First-principles data

According to r²SCAN, RaLaCuO2(BO3) in P4bm has a Cu-site μ_spin magnitude (incl. SOC) of 0.51 Bohr magnetons. At the r²SCAN+U level, ScPuO5 in C2/c, no. 15 shows a Pu-site μ_spin magnitude (incl. SOC) of 0.98 Bohr magnetons. At the r²SCAN+rVV10 level, Rb2U2NpS6 in C2/m, no. 12 shows a U-site μ_spin magnitude (incl. SOC) of 2.15 Bohr magnetons, a Np-site μ_spin magnitude (incl. SOC) of 3.43 Bohr magnetons and a net μ_spin (SOC) of 8.63 μB per formula unit. According to r²SCAN, Hf4Co3Ni in R-3m has a Hf-site μ_spin magnitude (incl. SOC) of 0.18 Bohr magnetons, a Co-site μ_spin magnitude (incl. SOC) of 1.42 Bohr magnetons, a Ni-site μ_spin magnitude (incl. SOC) of 0.51 Bohr magnetons and a net μ_spin (SOC) of 2.07 μB per formula unit. According to r²SCAN+U, RbUF5 in P21/c, no. 14 has a U-site μ_spin magnitude (incl. SOC) of 1.56 Bohr magnetons and a net μ_spin (SOC) of 1.90 μB per formula unit. At the r²SCAN+U level, Ra2MnCmO6 in Fm-3m, no. 225 shows a Mn-site μ_spin magnitude (incl. SOC) of 2.91 Bohr magnetons, a magnitude of the Cm spin magnetic moment with spin-orbit coupling of 5.46 Bohr magnetons and a net μ_spin (SOC) of 8.82 μB per formula unit. According to r²SCAN+U+rVV10, CrTa2F12 in P-1, no. 2 has a Cr-site μ_spin magnitude (incl. SOC) of 3.15 Bohr magnetons and a net μ_spin (SOC) of 4.00 μB per formula unit. At the r²SCAN level, Tl2Cr2VSe6 in C2/m, no. 12 shows a Cr-site μ_spin magnitude (incl. SOC) of 2.91 Bohr magnetons, a V-site μ_spin magnitude (incl. SOC) of 1.70 Bohr magnetons and a net μ_spin (SOC) of 7.21 μB per formula unit. At the r²SCAN+rVV10 level, KCuTiTeSe2 in Cmcm, no. 63 shows a Ti-site μ_spin magnitude (incl. SOC) of 0.19 Bohr magnetons. According to r²SCAN+rVV10, YMnTe3 in P21/m, no. 11 has a Mn-site μ_spin magnitude (incl. SOC) of 4.13 Bohr magnetons and a net μ_spin (SOC) of 4.07 μB per formula unit. At the r²SCAN level, Sr2InHfO6 in P21/c, no. 14 shows an O-site μ_spin magnitude (incl. SOC) of 0.16 Bohr magnetons and a net μ_spin (SOC) of 0.99 μB per formula unit. According to r²SCAN+U+rVV10, NaTlMnI6 in P312, no. 149 has a Mn-site μ_spin magnitude (incl. SOC) of 4.58 Bohr magnetons. According to r²SCAN+U, PuPoO4 in I41/amd, no. 141 has a Pu-site μ_spin magnitude (incl. SOC) of 3.49 Bohr magnetons and a net μ_spin (SOC) of 3.85 μB per formula unit. At the r²SCAN+rVV10 level, Pt2CrSe6 in C2/m, no. 12 shows a Cr-site μ_spin magnitude (incl. SOC) of 2.82 Bohr magnetons and a net μ_spin (SOC) of 2.65 μB per formula unit. At the r²SCAN+U level, Sr2CrSnO6 in P4/mmm, no. 123 shows a Cr-site μ_spin magnitude (incl. SOC) of 1.66 Bohr magnetons. According to r²SCAN+rVV10, Ta2VS6 in C2/m has a V-site μ_spin magnitude (incl. SOC) of 1.77 Bohr magnetons.